Calculated properties

Formula & Space group & System & Theory & Remark & Result \\
\hline
Ni2GeSi & P2_1/m & - & RPBE & −0.99 eV on another face & DFT (RPBE) adsorption energy for S* -0.75 eV \\
Rh7Au5Be10(001) & Amm2 & - & RPBE & - & DFT (RPBE) adsorption energy for S* -1.15 eV \\
Rh2SnAs(010) & P2_1/c & - & RPBE & - & DFT (RPBE) adsorption energy for S* -0.22 eV; RPBE adsorption energy of CO -0.99 eV; difference in adsorption energy (S minus CO) calculated with the RPBE functional 0.77 eV \\
AgHg(001) & Pmma & slab: large & RPBE & relaxed again to a volume 15% larger than its try's & DFT (RPBE) adsorption energy for S* -0.08 eV \\
MnPd5Cd4(001) & P2/m & - & RPBE & - & DFT (RPBE) adsorption energy for S* -0.50 eV \\
Rh2BiSb(001) & P2_1/m & - & RPBE & - & DFT (RPBE) adsorption energy for S* -0.40 eV; RPBE adsorption energy of CO -1.04 eV; difference in adsorption energy (S minus CO) calculated with the RPBE functional 0.64 eV \\
Pd2Cu10AuZn3Sb2(001) & I4/mmm & slab: large & RPBE & relaxed again to a c axis 9% longer than its try's & DFT (RPBE) adsorption energy for S* 0.32 eV \\
α′-Ag3In(111) & - & - & RPBE & relaxed again to a volume 8% larger than its try's & DFT (RPBE) adsorption energy for S* -0.17 eV \\
CuSb(10-10) & P6_3/mmc & - & RPBE & - & DFT (RPBE) adsorption energy for S* 0.39 eV \\
Ag7CdIn4(100) & C2/m & - & RPBE & relaxed again to a volume 9% larger than its try's & DFT (RPBE) adsorption energy for S* -0.55 eV \\
Ag3As(101) & Pmmn & slab: large & RPBE & - & DFT (RPBE) adsorption energy for S* 0.31 eV \\
HfSiAs(001) & P4/nmm & slab: large & RPBE & - & DFT (RPBE) adsorption energy for S* -0.14 eV \\